Simulation summary

According to LDA, CoNi7 intermetallic (space group #225) has a degree of spin polarisation around E_F of -79.00 % and a largest local spin magnetic moment μ_spin of 1.558 μB. According to HISS+SOC, ordered AlP0.5Sb0.5 (space group #160) (at the lattice parameters of Ga2PSb) has a calculated minimum direct energy gap of 1.409 eV. According to PBEsol, Pd3Cd intermetallic (space group #25) has a mean density of states in a window of roughly ±0.2 eV centred on E_F of 0.831 states/eV per atom, an average Fermi velocity of 3.281 10⁵ m/s, an isotropically averaged Drude plasma energy of 4.542 eV and a product of resistivity and electron mean free path, averaged over directions of 10.44 10⁻¹⁶ Ω m². According to r2SCAN, Sn6STe5 (space group #164) (-1.5% (10-10) biaxial strain) (remark: without LO-TO splitting) has a highest optical phonon frequency at Γ of 185 1/cm.